Computed values

| crystal | space group | system | theory | remark | result |
|---|---|---|---|---|---|
| Mo4W3Nb2 | P-3m1, No. 164 | ε_biax = +1% in the (0001) plane, all other strains zero | DFT-PBEsol | - | N(E) within ~0.2 eV of E_F 0.502 states/eV per atom; strain energy per atom 5.911 meV per atom; mean in-plane stress σ_∥ (positive = tensile) 5.791 GPa |
| PtMoNb2 | Fm-3m, No. 225 | - | MVS | - | N(E) within ~0.2 eV of E_F 1.236 states/eV per atom; mean magnitude of the group velocity on the Fermi surface 3.467 10⁵ m/s |
| NiSbTe | P3m1, No. 156 | - | rVV10 | - | N(E) within ~0.2 eV of E_F 0.428 states/eV per atom; mean magnitude of the group velocity on the Fermi surface 7.194 10⁵ m/s |
| AlTa4Ge | I422, No. 97 | - | DFT (LDA) | - | N(E) within ~0.2 eV of E_F 0.606 states/eV per atom |
| Pd3TeS3Se2 | Cm | - | DFT-PBEsol | doubtful: the average over energy may be far from the value at the Fermi level itself, and can even change the other way | N(E) within ~0.2 eV of E_F 0.407 states/eV per atom |
| Ca2La4Sn2PN | I4/mmm | - | optB86b-vdW | - | N(E) within ~0.2 eV of E_F 0.603 states/eV per atom |
| Mo2Nb2CN2 | Imm2, No. 44 | - | optB88-vdW | - | N(E) within ~0.2 eV of E_F 0.456 states/eV per atom |
| Ta4CO | C2/m, No. 12 | - | DFT-r2SCAN | - | N(E) within ~0.2 eV of E_F 0.440 states/eV per atom |
| Mo5Ti | Cmmm, No. 65 | in the unit cell of VMo5 | WC | - | N(E) within ~0.2 eV of E_F 0.465 states/eV per atom |
| NbRh2Pt | P4/mmm | - | PBEsol+SOC | - | N(E) within ~0.2 eV of E_F 0.676 states/eV per atom; mean magnitude of the group velocity on the Fermi surface 3.625 10⁵ m/s |
| CuIrBa2 | R3m, No. 160 | - | DFT-PBEsol | - | N(E) within ~0.2 eV of E_F 0.456 states/eV per atom; mean magnitude of the group velocity on the Fermi surface 2.977 10⁵ m/s; polycrystalline shear modulus in the Voigt-Reuss-Hill approximation 8.35 GPa; VRH Young's modulus 22.42 GPa; second-order elastic constant C11 71.50 GPa; second-order elastic constant C12 35.29 GPa |
| A15 SnV3 | Pm-3n, No. 223 | -1% [110] uniaxial strain | DFT-HSE06 | - | N(E) within ~0.2 eV of E_F 0.810 states/eV per atom; strain energy per atom 0.048 meV per atom; uniaxial stress (tension positive) -0.357 GPa |
| AlSe | Fm-3m, No. 225 | - | r2SCAN+SOC | - | N(E) within ~0.2 eV of E_F 0.433 states/eV per atom; mean magnitude of the group velocity on the Fermi surface 8.680 10⁵ m/s |
| Mg3PdIr2 | Cmmm, No. 65 | - | MS0 | - | N(E) within ~0.2 eV of E_F 0.487 states/eV per atom |
| Sc4GeSe2S | P2/m, No. 10 | - | DFT-r2SCAN | - | N(E) within ~0.2 eV of E_F 0.402 states/eV per atom |
| Ti6AgGe | P-6m2 | - | DFT-HSE06 | doubtful: the average over energy may be far from the value at the Fermi level itself, and can even change the other way | N(E) within ~0.2 eV of E_F 0.655 states/eV per atom |